Calculated properties

formula; space group; functional; result; measured
Ce1 N1 Pd1; P4/nmm, tetragonal; r2SCAN meta-GGA; "mass density 7.87 g/cm^3; energy relative to the most stable decomposition products 104 meV atom⁻¹; atomisation energy per atom 5.40 eV atom⁻¹; electronic DOS g(EF) 0.21 per eV per atom"; -
I4 In2 Zn1; P2₁, monoclinic; r2SCAN meta-GGA; "mass density 4.70 g/cm^3; energy relative to the most stable decomposition products 9 meV atom⁻¹; atomisation energy per atom 2.22 eV atom⁻¹"; -
Hf2 N3 Nb1; R3m, rhombohedral; r2SCAN meta-GGA; "mass density 12.06 g/cm^3; energy relative to the most stable decomposition products 46 meV atom⁻¹; atomisation energy per atom 7.27 eV atom⁻¹; electronic DOS g(EF) 0.06 per eV per atom"; -
Hg2 I1 P1; I4̄2d, tetragonal; r2SCAN+rVV10; "mass density 7.22 g/cm^3; atomisation energy per atom 1.74 eV atom⁻¹"; -
NaTlBi2Se4; R-3m; r2SCAN meta-GGA; "mass density 6.99 g/cm^3; energy relative to the most stable decomposition products 1 meV atom⁻¹; atomisation energy per atom 2.91 eV atom⁻¹"; -
beta-SrAl₂O₄; P6₃, hexagonal; r2SCAN meta-GGA; "mass density 3.55 g/cm^3; energy relative to the most stable decomposition products 7 meV atom⁻¹; atomisation energy per atom 6.22 eV atom⁻¹"; -
La3Th; I4/mmm; r2SCAN+rVV10; "mass density 7.92 g/cm^3; energy relative to the most stable decomposition products 53 meV atom⁻¹; atomisation energy per atom 4.71 eV atom⁻¹"; -
RbGeBr3; R-3c; r2SCAN+rVV10; "mass density 4.10 g/cm^3; atomisation energy per atom 3.03 eV atom⁻¹"; -
Al1 Ba1 Li4; Cmcm, orthorhombic; r2SCAN meta-GGA; "mass density 1.88 g/cm^3; energy relative to the most stable decomposition products 52 meV atom⁻¹; atomisation energy per atom 2.03 eV atom⁻¹; electronic DOS g(EF) 0.71 per eV per atom"; -
Hg2GeSe4; I-42m; r2SCAN+rVV10; "mass density 6.73 g/cm^3; energy relative to the most stable decomposition products 20 meV atom⁻¹; atomisation energy per atom 2.60 eV atom⁻¹"; Hg2GeSe4 (tetragonal, low-temperature modification, I-4): density = 7.2 g/cm³ (calculated from X-ray cell)
KBaNbO4; Pna21; r2SCAN meta-GGA; "mass density 4.20 g/cm^3; energy relative to the most stable decomposition products 7 meV atom⁻¹; atomisation energy per atom 5.83 eV atom⁻¹"; -
Hg2 S2 Ta1; R3̄m, rhombohedral; vdW-DF-cx; "mass density 10.04 g/cm^3; energy relative to the most stable decomposition products 18 meV atom⁻¹; electronic DOS g(EF) 0.60 per eV per atom"; -
Al1 Na1 P2 S6; Fdd2, orthorhombic; r2SCAN meta-GGA; "mass density 2.14 g/cm^3; energy relative to the most stable decomposition products -35 meV atom⁻¹; atomisation energy per atom 3.69 eV atom⁻¹"; -
parkerite-type Pd₃Bi₂Se₂; -; r2SCAN+rVV10; "mass density 9.76 g/cm^3; energy relative to the most stable decomposition products 5 meV atom⁻¹; atomisation energy per atom 3.79 eV atom⁻¹; electronic DOS g(EF) 0.28 per eV per atom"; -
Ba2 Ca1 O6 U1; P2₁/c, monoclinic; r2SCAN meta-GGA; "mass density 6.58 g/cm^3; energy relative to the most stable decomposition products -52 meV atom⁻¹; atomisation energy per atom 6.26 eV atom⁻¹"; -
Ti4Mo3Zn; Im-3m; DFT (PBE); "mass density 7.19 g/cm^3; energy relative to the most stable decomposition products 35 meV atom⁻¹; atomisation energy per atom 5.24 eV atom⁻¹; electronic DOS g(EF) 1.18 per eV per atom"; -